Calculated properties

an N dangling bond (backed by three Ga) near the interface of Si3N4 on GaN(1-100), 0.8 Å into the GaN from interface 1, Fermi level at the VBM of GaN, against H2 molecules / HSE (remark: one site in one model; not checked against measurements) / defect formation energy at charge +1, measured from the H-passivated configuration of the site: 1.53 eV / defect formation energy at charge -1, measured from the H-passivated configuration of the site: 4.11 eV